{"formula": "magnesium oxide MgO", "sg": "P3m1, #156", "xc": "AM05", "calculated smallest direct gap [eV]": 3.294, "experimental value": "MgO (Fm-3m): band gap = 7.7 eV (direct, optical)"}
{"formula": "GaIn3Se3S", "sg": "Cm, #8", "case": "+1% uniaxial strain parallel to [001]", "xc": "r2SCAN+D3(BJ)", "maximum distance from Se to its first-shell neighbors [Å]": 2.663, "mean ε_trans [%]": -0.264}
{"formula": "sodium cadmium fluoride Na3CdF6", "sg": "R3, #146", "xc": "WC", "remark": "doubtful: the average over energy may be far from the value at the Fermi level itself, and can even change the other way", "average DOS within approximately ±0.2 eV of the Fermi level [states/eV per atom]": 1.038}
{"formula": "Sn3MgS2Se2", "sg": "R-3m, #166", "xc": "r2SCAN", "formation energy per atom [eV per atom]": -0.66}